Simulation summary

## Sr4SO3 (Pm-3m)
r2SCAN meta-GGA results
remark: doubtful: it includes the strain energy of another functional's geometry
energy relative to the composition-weighted average of SrO and SrS in their Fm-3m forms: 229.9 meV/atom

## tetragonal Sr2SO (#123)
PET-OMAD-S (machine-learned potential) results
remark: doubtful: the cell and its end members may not have kept one structure
energy relative to the composition-weighted average of SrO and SrS in their Fm-3m forms: 241.9 meV/atom